compound & symmetry & system & theory & result \\
\hline
ordered W$_{0.5}$Mo$_{0.5}$(001) & Pmmm, No. 47 & 15.6 Å slab & GGA-PBE & density of states within about 0.2 eV of the Fermi level 0.649 states/eV per atom \\
Zr2N & P42/mnm & (001) surface, 6.6 Å film & vdW-DF-cx & density of states within about 0.2 eV of the Fermi level 0.947 states/eV per atom \\
Al$_2$NiCo(110) & P4/mmm, No. 123 & 4.1 Å slab & GGA-PBEsol & density of states within about 0.2 eV of the Fermi level 0.818 states/eV per atom; largest spin moment on one atom 0.001 μB \\
WGeSi(100) & I4mm, No. 107 & 6.5 Å slab & GGA-PBEsol & density of states within about 0.2 eV of the Fermi level 0.742 states/eV per atom \\